Simulation summary

Task: estimate the DFT-PBEsol result for the (203) surface of Ti2ZnAl [P4/mmm].
Answer: electron work function 4.25 eV

Q: What does DFT-r2SCAN give for a (011) slab of orthorhombic Hf3SiC [Cmcm]?
A: The electron work function is 3.80 eV.

Q: What does r2SCAN+rVV10 give for a (023) slab of orthorhombic AlTi2O5 [Cmcm]?
A: The electron work function is 3.59 eV.

Q: What does RPBE give for a (103) slab of orthorhombic BiGa2Te3 [Immm]?
A: The electron work function is 4.50 eV.